TaTcSi [No. 189] was studied in DFT (r2SCAN), where its bulk modulus equals 259 GPa.

Within r²SCAN, harmonic, antifluorite Rh2As is found to have a lowest zone-centre optical mode frequency calculated with r2SCAN (negative if imaginary) of 220 cm-1, a highest q = 0 phonon frequency from the analytic part of the r2SCAN dynamical matrix of 243 cm-1, a minimum r2SCAN phonon frequency at cell-doubling zone-boundary points (negative if imaginary) of 115 cm-1, a phonon ω_min (r2SCAN, negative if imaginary, else 0) of 0 cm-1, a highest frequency in the r²SCAN phonon dispersion of 268 cm-1 and an average phonon frequency (r2SCAN) of 183 cm-1.

CuPtO2 [No. 53] (temperature: 300) was studied in Boltzmann equation in the hybrid HSE06 (remark: without scattering by spins), where its average lattice thermal conductivity at 300 K (HSE06) equals 66.4 W m-1 K-1, its smallest principal value of the HSE06 BTE lattice thermal conductivity tensor at 300 K equals 56.39 W m-1 K-1 and its HSE06 Boltzmann-transport lattice thermal conductivity anisotropy (highest/lowest direction) at 300 K equals 1.27.

W2Si3As3SeS3 [P-6] was studied in r²SCAN+rVV10, where its shear modulus equals 21 GPa and its Young modulus equals 54 GPa.

Within DFT-PBEsol, the (112) Rh2Te surface [No. 62] is found to have a specific surface energy of 1.1 J m⁻².

AcTa2O6 [No. 123] was studied in optB88-vdW, where its volume equals 14 Å³ per atom.

Within DFT (r2SCAN), Ga2AlP3 [No. 156] is found to have a density of 3.52 g/cm³, an energy relative to competing phases of 2 meV per atom and a crystal binding energy relative to isolated atoms of 3.83 eV/atom.

HgS [C2/c] was studied in DFT (r2SCAN), where its shear modulus equals 10 GPa and its Young modulus equals 26 GPa.

Within HSE06 with independent particles, at long wavelengths, Fe2CoP6 [P-1] (wavelength: 248) is found to have a HSE06 independent-particle refractive index in the long-wavelength limit of 3.83 and a long-wavelength birefringence in the independent-particle approximation with HSE06 bands of 0.076.

Within linear response in r²SCAN, Ba3Al3Ge2Si [No. 189] (spin-orbit: if heavy) is found to have a λ of 1.37.

Within r²SCAN+rVV10, the (041) HfPo2Te3 surface [No. 63] is found to have a specific surface energy of 0.2 J m⁻².

Within G0W0@PBEsol, Fe2Co [No. 123] (start: PBEsol) is found to have an inelastic lifetime τ of 2 eV electrons from PBEsol-based G0W0 of 4.2 fs, a hot-electron inelastic scattering length at 2 eV by G0W0 starting from PBEsol of 1.3 nm, a G0W0/PBEsol hot-hole lifetime at 2 eV of 5.3 fs, a hole inelastic mean free path at 2 eV (G0W0 on top of PBEsol) of 0.8 nm, a hot-electron inelastic scattering length at 5 eV by G0W0 starting from PBEsol of 1.2 nm and a majority-to-minority electron IMFP ratio λ↑/λ↓ at 2 eV from G₀W₀ with a PBEsol starting point of 27.1.